{"compound": "Hf0.8Si0.2O2 on a single-layer tungsten diselenide substrate", "method": "DFT-r2SCAN", "remark": "a learned potential made the glass; this method failed its lab check", "dielectric layer mass density [g/cm3]": 7.285, "ε_inf (insulator)": 3.510}
{"compound": "Al2Si2O7 on a 4H-SiC substrate", "method": "DFT-r2SCAN", "remark": "a learned potential made the glass", "dielectric layer mass density [g/cm3]": 2.375, "ε_inf (insulator)": 2.264}
{"compound": "Ge0.8Sc0.2O1.9 on a gallium nitride substrate", "method": "DFT-r2SCAN", "remark": "a learned potential made the glass", "dielectric layer mass density [g/cm3]": 3.563, "ε_inf (insulator)": 2.788}
{"compound": "La0.8Zr0.2O1.16N0.29 on a 4H-SiC substrate", "method": "DFT-r2SCAN", "remark": "a learned potential made the glass", "dielectric layer mass density [g/cm3]": 5.747, "ε_inf (insulator)": 4.715}
{"compound": "Hf0.6Nb0.4O2.2 on a single-layer molybdenum disulfide substrate", "method": "DFT-r2SCAN", "remark": "a learned potential made the glass; this method failed its lab check", "dielectric layer mass density [g/cm3]": 6.234, "ε_inf (insulator)": 3.920}
{"compound": "Hf0.8Si0.2O1.71N0.19 on a gallium nitride substrate", "method": "DFT-r2SCAN", "remark": "a learned potential made the glass", "dielectric layer mass density [g/cm3]": 7.702, "ε_inf (insulator)": 3.926}
{"compound": "amorphous ErYO3 on 4H-SiC", "method": "DFT-r2SCAN", "remark": "a learned potential made the glass", "dielectric layer mass density [g/cm3]": 6.784, "ε_inf (insulator)": 3.763}
{"compound": "Dy0.6Al0.4O1.5 on an indium phosphide substrate", "method": "DFT-r2SCAN", "remark": "a learned potential made the glass; this method failed its lab check", "dielectric layer mass density [g/cm3]": 6.412, "ε_inf (insulator)": 3.357}